| crystal | symmetry | case | method | remark | vacuum work function [eV] |
|---|---|---|---|---|---|
| trigonal LaSr₂Te₃(112̄0) slab | P3̄m1, trigonal | 9.2 Å thick film | vdW-DF | - | 2.59 |
| AgCu6 | Immm | (110) surface, 4.2 Å film | GGA-PBEsol | - | 4.80 |
| cubic SnTa(001) slab | P2₁3, cubic | 13.5 Å thick film | LDA | - | 4.41 |
| orthorhombic SnPd₅(110) slab | Cmme, orthorhombic | 6.8 Å thick film | HSE | - | 4.99 |
| orthorhombic Al₆Co₅Fe(010) slab | Cmmm, orthorhombic | 6.0 Å thick film | WC | - | 4.73 |
| monoclinic WVGe₄(110) slab | C2/m, monoclinic | 9.1 Å thick film | LDA | - | 5.04 |
| orthorhombic Zn₂Ni₃La(110) slab | Cmcm, orthorhombic | 18.4 Å thick film | HSE | - | 3.20 |
| InGaSSe | P2/m | (100) surface, 9.4 Å film | EV93 | - | 4.22 |
| TiNb3Ga2 | Cmmm | (010) surface, 13.0 Å film | vdW-DF2 | - | 4.55 |
| Ag₂Pd₃Pt | - | (001) slab, thickness t ≈ 8 Å (ordered-cell indices), Cu substitution at the outermost Ag sites | GGA-PBEsol | - | 5.08 |
| CuI | - | I_Cu× defect in a sheet, cell size N_atoms = 36 | GGA-PBEsol | doubtful: a label or description may not fit the structure that was computed | 4.80 |
| trigonal AgPt₂Mg₆(101̄0) slab | P3̄m1, trigonal | 4.0 Å thick film | r2SCAN+SOC | - | 3.13 |
| ZrRuRhGa | F-43m | (110) surface, 4.4 Å film | r²SCAN | - | 4.14 |
| TaCo3 | I4/mmm | (100) surface, 9.0 Å film | HSE12s | doubtful | 4.22 |
| Pd₂CeSi₂ | - | (100) slab, ca. 8 Å thick | r²SCAN | doubtful | 3.98 |
| IrNi3CuAl5 | P4mm | (110) surface, 8.2 Å film | HSE | - | 4.86 |